Co4Pd3 intermetallic (I4/mmm) was studied in revTPSS, where its net magnetic moment μ equals 1.2 Bohr magnetons per atom.